First-principles data

r2SCAN predicts that NiBe2 (Cmcm) has a crystallographic density Dx of 5.02 g/cm3, an energy relative to competing phases of 7 meV atom⁻¹, a cohesive energy of 4.42 eV per atom and a density of states at the Fermi energy of 0.24 per eV per atom.
r2SCAN gives the (100) surface of Tb2CdGe2 (P4/mbm) a γ_surf of 1.18 J/m².
r2SCAN gives Ba3Ti3H2O6 (Cmcm) a net magnetization of 0.00 μB per atom.
r2SCAN+rVV10 predicts that Ag2TiSnO6 (P-1) has a net magnetization of 0.00 μB per atom.
r2SCAN+U predicts that nickel scandium oxide (NiSc3O6) (Ibca) has a heat of formation of -3.13 eV per atom.
r2SCAN gives B2 C6 Mg1 (F222) a rigidity modulus of 99 GPa and a Young modulus of 244 GPa.
r2SCAN+rVV10 predicts that Ru2WO7 (Cmmm) has a theoretical band gap Eg of 0.00 eV.
HSE06 predicts that K3 Li1 Mg2 Mn2 P8 Te1 Zn7 (Cm) has a theoretical minimum direct band gap of 1.69 eV.
HSE06 predicts that La2 Mn2 O4 P2 Th1 (I4/mmm) has a heat of formation of -2.66 eV per atom.
G0W0@r2SCAN gives magnesium hexafluorosilicate (R-3) a theoretical minimum direct gap minus fundamental gap from G0W0, excluding exciton binding of 0.00 eV.
r2SCAN predicts that niobium chromium carbide (Nb2Cr2C3) (R-3m) has a net magnetization of 0.00 μB per atom.
r2SCAN gives intermetallic Mo2Fe2IrPt2 (I4/mmm) a heat of formation of -0.26 eV per atom.
r2SCAN+rVV10 gives indium gallium selenide (InGa3Se6) (P1) a net magnetization of 0.00 μB per atom.
r2SCAN predicts that strontium tin telluride (Sr2Sn2Te) (R-3m) has a rigidity modulus of 23 GPa and a Young modulus of 57 GPa.
r2SCAN predicts that Ge1 Ir1 Na2 O6 (P2_1/c) has a heat of formation of -1.37 eV per atom.
Experimentally, NbS3 (P21/m) has a band gap of 0.38 eV (type II, Peierls gap 2Δ of the charge-density-wave state). PBEsol+DMFT at 600 K with a fixed double counting, paramagnetic predicts that high-pressure monoclinic niobium trisulfide has a DMFT gap in the paramagnetic phase of 0.0 eV, a m*/m_DFT from DMFT of 1.09, a DMFT electronic specific heat coefficient per formula unit of 1.2 mJ/(mol K²), an instantaneous local moment (DFT+DMFT) of 1.66 μB and a long-time local moment from DMFT of 0.10 μB.